First-principles data

With r²SCAN, we obtain for Sr5Ca2Mg in #55 a field gradient Vzz (Ca) of -0.55 ×10²¹ V/m², a field gradient's asymmetry (Ca) of 0.14, a quadrupole coupling size (Ca) of 0.538 MHz, a highest NQR line (Ca) of 0.115 MHz, a field gradient Vzz (Mg) of -0.57 ×10²¹ V/m² and a field gradient's asymmetry (Mg) of 0.30. Calculations on La2Mn3Ge5 in #72 with r²SCAN yield a field gradient Vzz (La) of -3.03 ×10²¹ V/m², a field gradient's asymmetry (La) of 0.23, a quadrupole coupling size (La) of 15.1 MHz and a highest NQR line (La) of 3.22 MHz. With r2SCAN+rVV10, we obtain for K3ScU2Se6 in C2/m a field gradient Vzz (Sc) of -0.145 ×10²¹ V/m², a field gradient's asymmetry (Sc) of 0.23, a quadrupole coupling size (Sc) of 0.773 MHz and a highest NQR line (Sc) of 0.165 MHz. With r²SCAN, we obtain for Li3BaTcN3 in #148 a field gradient Vzz (N) of -2.60 ×10²¹ V/m², a field gradient's asymmetry (N) of 0.07, a quadrupole coupling size (N) of 1.29 MHz and a highest NQR line (N) of 0.986 MHz. With r2SCAN+rVV10, we obtain for BaCa2Te3 in #164 a field gradient Vzz (Ba) of -3.08 ×10²¹ V/m², a field gradient's asymmetry (Ba) of 0.00, a quadrupole coupling size (Ba) of 17.6 MHz, a highest NQR line (Ba) of 8.78 MHz, a field gradient Vzz (Ca) of 0.26 ×10²¹ V/m² and a field gradient's asymmetry (Ca) of 0.00. With r2SCAN+rVV10, we obtain for ZnInGaTe3S in #1 a field gradient Vzz (Zn) of -1.52 ×10²¹ V/m², a field gradient's asymmetry (Zn) of 0.51, a quadrupole coupling size (Zn) of 4.48 MHz, a highest NQR line (Zn) of 1.29 MHz, a field gradient Vzz (In) of -1.94 ×10²¹ V/m² and a field gradient's asymmetry (In) of 0.48. With r²SCAN, we obtain for TiW3 in Immm a field gradient Vzz (Ti) of -0.81 ×10²¹ V/m², a field gradient's asymmetry (Ti) of 0.53, a quadrupole coupling size (Ti) of 4.83 MHz and a highest NQR line (Ti) of 1.01 MHz. Calculations on Ba2MnHfO6 in #225 with r2SCAN+U yield a field gradient Vzz (Ba) of 0.006 ×10²¹ V/m², a field gradient's asymmetry (Ba) of 0.00, a quadrupole coupling size (Ba) of 0.035 MHz, a highest NQR line (Ba) of 0.018 MHz, a field gradient Vzz (Mn) of 0.031 ×10²¹ V/m² and a field gradient's asymmetry (Mn) of 0.00. Calculations on SrTi2F11 in P-1 with r²SCAN yield a field gradient Vzz (Sr) of 2.92 ×10²¹ V/m², a field gradient's asymmetry (Sr) of 0.85, a quadrupole coupling size (Sr) of 21.5 MHz and a highest NQR line (Sr) of 3.37 MHz. With r²SCAN, we obtain for Ba2WO3F4 in #9 a field gradient Vzz (W) of 11.8 ×10²¹ V/m² and a field gradient's asymmetry (W) of 0.24. With r²SCAN, we obtain for Ba5RhAu in #15 a field gradient Vzz (Rh) of -7.96 ×10²¹ V/m² and a field gradient's asymmetry (Rh) of 0.44. Calculations on MnNi5Sb in #123 with r²SCAN yield a field gradient Vzz (Mn) of -0.86 ×10²¹ V/m², a field gradient's asymmetry (Mn) of 0.00, a quadrupole coupling size (Mn) of 6.88 MHz, a highest NQR line (Mn) of 2.07 MHz, a field gradient Vzz (Sb) of -9.07 ×10²¹ V/m² and a field gradient's asymmetry (Sb) of 0.00.